Crystal & Space group & Functional & B_0 [GPa] \\
\hline
MgMn2Ge4O12 & C2 & r2SCAN+U & 115 \\